First-principles data

Formula, Symmetry, System, Functional, V/N [Å^3/atom]
CuAl₅, P3̄m1, uniaxial [0001] strain of -1.5%, MACE-MPA-0 (machine-learned potential), 15.5
Ba₂GeTe₃, P3̄m1, -, SevenNet-0 (machine-learned potential), 37.6